Computed values

formula; space group; case; theory; remark; result
CuZnCr4S8; I-4m2; neutral S vacancy (next to 3 Cr and 1 Cu), 28-atom cell, from the pure elements; SevenNet-l3i5 (machine-learned potential); -; E_f 2.3 eV
Ag1 In2 Ni1; Imm2, no. 44; (010) surface, 10.8 Å thick film; HISS; -; calculated E_g 0.0 eV
CsHg; P-1; -; LDA; -; calculated E_g 0.0 eV
K1 Se2 Tl1; I4/mcm, no. 140; neutral interstitial neon atom (Ne_i), periodic cell with 32 atoms; HSE06; -; "calculated largest energy gap near the Fermi level 1.834 eV; calculated energy of the lowest unoccupied state relative to the highest occupied state 1.834 eV"
Mg2CuNiGe2; Ibam; -; PBEsol; -; calculated E_g 0.0 eV
Ru2 Ta1 Ti1; Cmmm, no. 65; iron substitutional on ruthenium (Fe_Ru) (site 1 of 2), substitution level 1/12; PBEsol; -; "mean density of states in a window of roughly ±0.4 eV centred on E_F 0.843 states/eV per atom; spin polarization near the Fermi level 8.56 %; total spin magnetic moment of the cell 1.846 Bohr magnetons; max. atomic spin moment m_s 1.623 Bohr magnetons"
In1 S1 Se1; P21/c, no. 14; -; HISS; -; "calculated largest energy gap near the Fermi level 2.514 eV; calculated energy of the lowest unoccupied state relative to the highest occupied state 2.514 eV"
Al2 Mg1 Se4; I-42m, no. 121; antimony substitutional on selenium (Sb_Se), substitution level 1/20; LDA; doubtful: it includes the strain energy of another functional's geometry; ΔE_sub 2.5 eV